Q: What does r2SCAN give for ordered RbNaCdTe0.5Se1.5 (Pm)?
A: The volume is 31.9 Å³/atom.

Q: What does HSE06+D3 give for a sheet of WMoSSe3 (P21/m) (2 layers)?
A: The calculated bandgap energy is 1.85 eV.

Task: estimate the HSE06 result for Al substituting for B in La2RhNiB2N2 (P-4m2) (12.5% Al).
Answer: DOS within ~0.4 eV of EF 0.241 states/eV per atom

Task: estimate the PBEsol result for ordered ZrMo0.75W0.25Si (C2/m).
Answer: volume 16.8 Å³/atom

Task: estimate the r2SCAN result for CsRbNiBi2 (Cmcm).
Answer: E_form -0.33 eV atom⁻¹

Task: estimate the vdW-DF3-opt1 result for Hf incorporated on the Ti sublattice (HfTi) in Ti2Rh4Ni2B (I4/mmm) (1 in 8) (remark: doubtful: it includes the strain energy of another functional's geometry).
Answer: energy of substitution -0.70 eV

Task: estimate the PBEsol result for the FeCoPt2 (100) surface (I4/mmm) (7.5 Å film).
Answer: DOS within ~0.2 eV of EF 0.933 states/eV per atom, spin polarization around the Fermi energy -39.52 % and max. atomic spin moment ms 3.165 μB

Q: What does BLYP give for TaWMo2Ge4Si4 (Imm2) (remark: doubtful: it includes the strain energy of another functional's geometry)?
A: The energy relative to the composition-weighted average of WMoGe2Si2 and TaMoGe2Si2 in their Amm2 forms is 2.051 meV/atom.

Q: What does PBEsol give for In8Bi4Se3S (C222)?
A: The DOS within ~0.4 eV of EF is 0.326 states/eV per atom and the largest normal-mode wavenumber at the simulation cell's Brillouin-zone center is 169.1 cm-1.

Q: What does r2SCAN give for Nb incorporated on the Bi sublattice (NbBi) in SrBi2O6 (P-31m) (16.7% Nb)?
A: The median optical transition energy is 7.426 eV.

Task: estimate the r2SCAN result for a sheet of GaAlS3 (Cmc21) (2 layers).
Answer: ionisation energy 6.90 eV

Task: estimate the vdW-DF3-opt1 result for a neutral N interstitial defect (N_i) in LaY2Pd9 (P4/mmm) (24-atom cell).
Answer: DOS within ~0.4 eV of EF 0.262 states/eV per atom

Task: estimate the r2SCAN+SOC result for Hf4Zr11MoC8N8 (Fmm2).
Answer: DOS within ~0.4 eV of EF 0.253 states/eV per atom

Task: estimate the r2SCAN result for the SrPt4Ga2 (001) surface (P42/mnm) (10.0 Å film).
Answer: surface energy σ 1.47 J m⁻²

Task: estimate the PBEsol result for a neutral Sc vacancy in Sc2IrCrO8 (Cmmm) (24-atom cell).
Answer: DOS within ~0.4 eV of EF 0.412 states/eV per atom, spin polarization around the Fermi energy -3.42 %, net μ_spin per cell 1.006 μB and max. atomic spin moment ms 0.866 μB

Q: What does SevenNet-l3i5 (machine-learned potential) give for the HfTiN (001) surface (C2/m) (19.4 Å film)?
A: The surface energy σ is 1.13 J m⁻².